At the DFT (r2SCAN) level, orthorhombic Tm2Co3Ga9 [Cmcm] shows a formation energy of -0.5 eV per atom.
At the r²SCAN+rVV10 level, lapieite (CuNiSbS3) shows a formation energy of -0.4 eV per atom.
According to DFT-PBEsol, tetragonal Tm2CoIn8 [P4/mmm] has a formation energy of -0.3 eV per atom.
According to hybrid DFT (HSE06), monoclinic Y2GeP [C2/m] has a formation energy of -1.3 eV per atom.
At the DFT (r2SCAN) level, cubic ScCo3C [Pm-3m] shows a formation energy of -0.2 eV per atom.
At the hybrid DFT (HSE06) level, PbDy2Te4 [P2/m] shows a formation energy of -1.3 eV per atom.
According to DFT (r2SCAN), rhombohedral HoMg2Co9 [R-3m] has a formation energy of 0.0 eV per atom.
According to DFT (r2SCAN), monoclinic SrSnGeO5 [C2/c] has a formation energy of -2.3 eV per atom.
According to DFT (r2SCAN), orthorhombic RuVO4 [Cmmm] has a formation energy of -1.9 eV per atom.
According to r²SCAN+rVV10, rhombohedral Bi2GeS4 [R3m] has a formation energy of -0.3 eV per atom.
According to DFT (r2SCAN), tetragonal Zn2GeTe4 [I-4] has a formation energy of -0.3 eV per atom.
At the r²SCAN+rVV10 level, monoclinic Sc2ZrTe4 [C2/m] shows a formation energy of -1.3 eV per atom.
At the DFT (r2SCAN) level, Mg2NbN3 [Cmc21] shows a formation energy of -1.2 eV per atom.
At the r²SCAN+rVV10 level, wulfenite (lead molybdenum oxide) [I4_1/a] shows a formation energy of -2.0 eV per atom. As measured, it has a formation enthalpy of -1051.9 kJ/mol (wulfenite, 298.15 K).
According to vdW-DF-cx, orthorhombic LiCaAs [Pnma] has a formation energy of -1.1 eV per atom.
At the r²SCAN+U level, monoclinic Ba3Ru2O9 [C2/c] shows a formation energy of -2.0 eV per atom.
According to DFT (r2SCAN), triclinic Pb3(BO3)2 [P-1] has a formation energy of -1.9 eV per atom.
At the DFT (r2SCAN) level, cubic Sc2RuIr [Fm-3m] shows a formation energy of -0.9 eV per atom.
According to DFT (r2SCAN), orthorhombic Pr4As3Se [Cmmm] has a formation energy of -1.9 eV per atom.
At the DFT (r2SCAN) level, Pt2RhGe [Fmmm] shows a formation energy of -0.3 eV per atom.
At the hybrid DFT (HSE06) level, orthorhombic MgV4O10 [Amm2] shows a formation energy of -2.5 eV per atom.
According to DFT (r2SCAN), hexagonal GdRu3B2 [P6/mmm] has a formation energy of -0.5 eV per atom.
According to DFT (r2SCAN), SrSn4 [Cmcm] has a formation energy of -0.3 eV per atom.
At the DFT (r2SCAN) level, cubic La3Bi3O11 [Pn-3] shows a formation energy of -2.2 eV per atom.
At the DFT (r2SCAN) level, RbGd2CuS4 [Cmcm] shows a formation energy of -1.9 eV per atom.
At the DFT (r2SCAN) level, tetragonal lithium metathioborate [I-42d] shows a formation energy of -0.9 eV per atom.
At the DFT (r2SCAN) level, trigonal MgPd2Sn2 [P-3m1] shows a formation energy of -0.5 eV per atom.
At the DFT (r2SCAN) level, La3TlC [Pm-3m] shows a formation energy of -0.4 eV per atom.
At the r²SCAN+U level, monoclinic Ti2VO5 [P2_1/m] shows a formation energy of -3.0 eV per atom.
At the r²SCAN0 level, Ba3Ga4O9 [P-1] shows a formation energy of -2.6 eV per atom.
According to revTPSS, tetragonal SrIr2Si2 [I4/mmm] has a formation energy of -0.9 eV per atom.
At the DFT (r2SCAN) level, ZrInSn [Cmcm] shows a formation energy of -0.4 eV per atom.